Simulation summary

At the r2SCAN+U, at 0 K, by one route level, AlWO4 in C2/m shows a spontaneous polarization of 0.0 μC cm⁻².
At the hybrid DFT (HSE06) level, Ca$_2$(CN$_2$)F$_2$ in P-1, #2 shows a ΔH$_f$ of -2.20 eV per atom.
In experiments on PtS (P42/mmc), the band gap is 0.64 eV (thermal gap). According to hybrid DFT (HSE06), PtS in P42/mmc has a computed direct band gap of 1.76 eV.
According to DFT (r2SCAN), silver chromium disulfide in R3m, #160 has a density ρ of 5.08 g/cm^3, an E$_{compound}$ − E$_{competing}$ phases of 13 meV per atom and an E$_{coh}$ of 3.80 eV per atom.
According to r2SCAN+rVV10, ThPdBi in F-43m, #216 has a ΔH$_f$ of -0.78 eV per atom.
According to DFT (PBEsol), CaY2C6 in C2/m (wavelength: 532, thickness: 10) has a b* component in CIE L*a*b* color space of 73, a chroma C* of 73, a fraction of incident solar radiation absorbed by a flat surface of 32 %, a daylight transmittance at a film thickness of 10 nm of 90 %, a spectral width of the hyperbolic region of 0.19 eV and a ΔR between polarizations at 532 nm of 53 points.
At the DFT (r2SCAN) level, Zr$_8$Ti$_2$Sb$_7$ in P312, #149 shows a density ρ of 7.55 g/cm^3, an E$_{compound}$ − E$_{competing}$ phases of 17 meV per atom, an E$_{coh}$ of 5.05 eV per atom and a density of states at the Fermi level of 0.63 per eV per atom.
At the DFT (r2SCAN) level, Na$_2$Ca$_2$Rh$_3$H$_{12}$ in Fmmm, #69 shows a density ρ of 4.07 g/cm^3, an E$_{compound}$ − E$_{competing}$ phases of 17 meV per atom, an E$_{coh}$ of 3.20 eV per atom and a density of states at the Fermi level of 0.10 per eV per atom.